Computed values

At the rSCAN level, Ta₂NbSi₆ (space group C222, no. 21) (+2% biaxial strain in (001), no Poisson relaxation) shows a mean density of states in a window of roughly ±0.2 eV centred on E_F of 0.309 states/eV per atom.

According to r2SCAN, CoAl (space group P3̄m1, no. 164) has a mean density of states in a window of roughly ±0.2 eV centred on E_F of 0.570 states/eV per atom, a spin polarization ratio near the Fermi energy of -49.07 % and a highest spin moment of any atom of 2.029 μB.

According to optB86b-vdW, ordered Ga₀.₅In₀.₅N (space group P4/mmm, no. 123) (remark: doubtful) has a mean density of states in a window of roughly ±0.2 eV centred on E_F of 0.123 states/eV per atom.

At the PBEsol+SOC level, rock salt HfN shows a mean density of states in a window of roughly ±0.2 eV centred on E_F of 0.298 states/eV per atom and an average electron speed at the Fermi level of 10.86 10⁵ m/s.

At the PBE level, Mn₆TaPtN₂ (space group P4/mmm, no. 123) (remark: doubtful) shows a mean density of states in a window of roughly ±0.2 eV centred on E_F of 0.732 states/eV per atom, a spin polarization ratio near the Fermi energy of 6.93 % and a highest spin moment of any atom of 3.328 μB.

At the vdW-DF-cx level, ScVBr₆ (space group P3̄1m, no. 162) shows a mean density of states in a window of roughly ±0.2 eV centred on E_F of 0.744 states/eV per atom, a spin polarization ratio near the Fermi energy of 100 % and a highest spin moment of any atom of 1.848 μB.

At the PBE level, Fe4Co3Ni (space group Im-3m) shows a mean density of states in a window of roughly ±0.2 eV centred on E_F of 1.067 states/eV per atom, a spin polarization ratio near the Fermi energy of -71.65 %, a modulus of rigidity (Hill average) of 60.50 GPa, a Young's modulus E in the Hill approximation of 164.1 GPa, an elastic stiffness constant C11 of 216.7 GPa and an elastic stiffness constant C12 of 177.0 GPa.

According to SCAN, Mn2CrCo (space group Pmm2) has a mean density of states in a window of roughly ±0.2 eV centred on E_F of 1.148 states/eV per atom and an average electron speed at the Fermi level of 2.708 10⁵ m/s.

At the PBE level, GeSi₃C₃Sn (space group Pmm2, no. 25) (+3% strain along the [100] axis, no transverse cell relaxation) shows a mean density of states in a window of roughly ±0.2 eV centred on E_F of 0.150 states/eV per atom and a stress along the uniaxial loading direction (positive for tension) of 8.130 GPa.

At the PBEsol level, Ag₃Cu₂NiSn₂ (space group Amm2, no. 38) shows a mean density of states in a window of roughly ±0.2 eV centred on E_F of 0.413 states/eV per atom.

At the PBEsol level, ScTa (space group P4/mmm, no. 123) shows a mean density of states in a window of roughly ±0.2 eV centred on E_F of 1.188 states/eV per atom.

According to PBE, ordered Ta₀.₅Nb₀.₅N (space group Pmm2, no. 25) (+3% [100]/[001] shear strain) has a mean density of states in a window of roughly ±0.2 eV centred on E_F of 0.065 states/eV per atom, a strain energy of 7.006 meV per atom and a τ of 6.737 GPa.

According to PBEsol, SrZn2Sb2 (space group P-3m1) (-1.5% uniaxial strain along [11-20]) has a mean density of states in a window of roughly ±0.2 eV centred on E_F of 0.040 states/eV per atom, a strain energy of 1.480 meV per atom and a stress along the uniaxial loading direction (positive for tension) of -1.143 GPa.

According to PBEsol, Mn3Ni3Sn2 (space group Amm2) has a mean density of states in a window of roughly ±0.2 eV centred on E_F of 0.882 states/eV per atom, a spin polarization ratio near the Fermi energy of -7.95 % and a highest spin moment of any atom of 2.259 μB.

At the r2SCAN level, LiPb (space group Fd3̄m, no. 227) shows a mean density of states in a window of roughly ±0.2 eV centred on E_F of 0.380 states/eV per atom.

At the r2SCAN+D3(BJ) level, ordered Ga₀.₅Al₀.₅Bi (space group P3m1, no. 156) shows a mean density of states in a window of roughly ±0.2 eV centred on E_F of 0.016 states/eV per atom.

According to r2SCAN+rVV10, GeSiCSn (space group R3m, no. 160) has a mean density of states in a window of roughly ±0.2 eV centred on E_F of 0.336 states/eV per atom and an average electron speed at the Fermi level of 8.723 10⁵ m/s.

At the LDA level, ordered Zr₀.₅Ti₀.₅SeTe (space group P2/m, no. 10) (ε_biax = -0.8% in the (001) plane) shows a mean density of states in a window of roughly ±0.2 eV centred on E_F of 0.319 states/eV per atom, a strain energy of 0.893 meV per atom and a mean biaxial stress (tension positive) of -0.719 GPa.

At the PBE level, MnFeB₂ (space group P2₁/m, no. 11) shows a mean density of states in a window of roughly ±0.2 eV centred on E_F of 0.502 states/eV per atom, a spin polarization ratio near the Fermi energy of -52.84 % and a highest spin moment of any atom of 1.637 μB.

At the PBEsol level, PbZn₂PSb (space group P4mm, no. 99) (remark: doubtful) shows a mean density of states in a window of roughly ±0.2 eV centred on E_F of 0.395 states/eV per atom.

According to r2SCAN+rVV10, Ni₂CuSn (space group F4̄3m, no. 216) has a mean density of states in a window of roughly ±0.2 eV centred on E_F of 0.526 states/eV per atom and an average electron speed at the Fermi level of 6.496 10⁵ m/s.

According to revTPSS, SrScSn₂Si₂ (space group Amm2, no. 38) (ε_biax = -1.5% in the (001) plane) has a mean density of states in a window of roughly ±0.2 eV centred on E_F of 0.443 states/eV per atom.

According to PBE, IrPt₂NiSi₄ (space group Pm, no. 6) (+1% biaxial strain in (010), no Poisson relaxation) has a mean density of states in a window of roughly ±0.2 eV centred on E_F of 0.253 states/eV per atom.

At the PBE+D3(BJ) level, SnSbCl (space group P3m1) (at 4 GPa) (remark: doubtful) shows a mean density of states in a window of roughly ±0.2 eV centred on E_F of 0.297 states/eV per atom.